With r2SCAN+D3(BJ), we obtain for a neutral sulfur monovacancy in rhombohedral BiCsSTe (R3m) (pure-element reservoirs, 28-atom supercell) a formation energy of 2.74 eV.

Calculations on a neutral vanadium self-interstitial in trigonal VSiC$_{2}$ (P3m1) (pure-element reservoirs, 48-atom supercell) with SevenNet-0 (machine-learned potential) yield a formation energy of -1.55 eV.

With PET-OMat-S (machine-learned potential), we obtain for a neutral magnesium-on-cobalt antisite defect in monoclinic CoRuMg$_{2}$Sb$_{2}$ (C2/c) (pure-element reservoirs, 24-atom supercell) a formation energy of 0.58 eV.

With PBEsol, we obtain for a neutral hafnium monovacancy in orthorhombic In$_{5}$FeHf (Pmmm) (pure-element reservoirs, 28-atom supercell) a formation energy of 0.33 eV.

With HSE06+D3(BJ), we obtain for a neutral selenium vacancy (site 4 of 4) in orthorhombic Se (selenium) (P2$_{1}$2$_{1}$2$_{1}$) (pure-element reservoirs, 32-atom supercell) (remark: doubtful: it includes the strain energy of another functional's geometry) a formation energy of 0.28 eV.

With PET-OMat-S (machine-learned potential), we obtain for a neutral nitrogen interstitial in monoclinic Co$_{3}$Y (C2/m) (36-atom simulation cell, Y-rich chemical potentials) a formation energy of -0.19 eV.

Calculations on a neutral Al interstitial in LaInAl (P31m) (27-atom cell, from the pure elements) with r2SCAN+SOC (remark: doubtful: it includes the strain energy of another functional's geometry) yield a formation energy of -0.98 eV.

Calculations on a neutral platinum-on-copper antisite defect in rhombohedral Cu$_{2}$Pt$_{3}$ (R-3m) (35-atom simulation cell, Cu-rich chemical potentials) with SCAN+rVV10 (remark: doubtful: it includes the strain energy of another functional's geometry) yield a formation energy of 0.38 eV.

With HSE06, we obtain for a neutral fluorine self-interstitial in trigonal HgNaRbF$_{6}$ (P312) (pure-element reservoirs, 27-atom supercell) (remark: doubtful: it includes the strain energy of another functional's geometry) a formation energy of -1.26 eV.

With PBEsol, we obtain for a neutral selenium-on-tellurium antisite defect (next to 4 Zn) in monoclinic Zn$_{3}$BeSeTe$_{3}$ (Cm) (pure-element reservoirs, 32-atom supercell) a formation energy of -0.61 eV.

Calculations on a neutral Sn vacancy (site 2 of 2) in Sn2Pt2S3Se5 (P3m1) (48-atom cell, from the pure elements) with vdW-DF-cx (remark: doubtful: it includes the strain energy of another functional's geometry) yield a formation energy of 3.98 eV.

With MACE-MPA-0 (machine-learned potential), we obtain for a neutral titanium self-interstitial in monoclinic Ti$_{3}$SiO$_{8}$ (Cm) (pure-element reservoirs, 36-atom supercell) a formation energy of -0.51 eV.

Calculations on a neutral O interstitial in Hf2IrAl8 (P4/mmm) (33-atom cell, from the pure elements) with SCAN (remark: doubtful: it includes the strain energy of another functional's geometry) yield a formation energy of -3.42 eV.

With r²SCAN, we obtain for a neutral Mo-on-Ag antisite in NbMo5PtAg (Pmm2) (32-atom cell, from the pure elements) a formation energy of -1.53 eV.

Calculations on a neutral cadmium monovacancy in orthorhombic Cd$_{2}$Mg$_{2}$S$_{3}$Se (Cmmm) (pure-element reservoirs, 32-atom supercell) with r2SCAN+D4 yield a formation energy of 3.18 eV.

Calculations on a neutral silver-on-scandium antisite defect (4-fold site) in hexagonal AgSc$_{6}$Te$_{2}$ (P-62m) (pure-element reservoirs, 27-atom supercell) with r2SCAN+SOC (remark: doubtful: it includes the strain energy of another functional's geometry) yield a formation energy of 0.70 eV.

With r2SCAN+D3(BJ)-ATM, we obtain for a neutral aluminum monovacancy in monoclinic AlGaS$_{2}$Se (Cm) (pure-element reservoirs, 30-atom supercell) a formation energy of 5.54 eV.

With MACE-MPA-0 (machine-learned potential), we obtain for a neutral palladium monovacancy in tetragonal PdIr$_{2}$Zr (P4/mmm) (pure-element reservoirs, 32-atom supercell) a formation energy of 2.50 eV.

With rev-vdW-DF2, we obtain for a neutral selenium monovacancy (5-fold site) in cubic YCa$_{6}$Se$_{8}$ (Fm-3m) (pure-element reservoirs, 30-atom supercell) (remark: doubtful: it includes the strain energy of another functional's geometry) a formation energy of 1.24 eV.

With PET-OMat-S (machine-learned potential), we obtain for a neutral vanadium-on-iron antisite defect in orthorhombic PtFeRuV (Pmmm) (pure-element reservoirs, 32-atom supercell) a formation energy of -0.21 eV.

With PBEsol, we obtain for a neutral Sc vacancy (13-fold site) in Sc6PtSn2 (P31m) (27-atom cell, from the pure elements) a formation energy of 1.97 eV.

Calculations on a neutral carbon interstitial in orthorhombic NiCoSi$_{4}$ (Pmmn) (pure-element reservoirs, 24-atom supercell) with AM05 (remark: doubtful: it includes the strain energy of another functional's geometry) yield a formation energy of 4.07 eV.

Calculations on a neutral H interstitial in Cs5HF4 (I4/m) (30-atom cell, from the pure elements) with r²SCAN yield a formation energy of 1.36 eV.

With HSE06, we obtain for a neutral silver monovacancy (next to 5 Ag, 1 Ru and 8 Sc) in tetragonal Ag$_{3}$RuSc$_{4}$ (P4/mmm) (pure-element reservoirs, 32-atom supercell) (remark: doubtful: it includes the strain energy of another functional's geometry) a formation energy of 1.51 eV.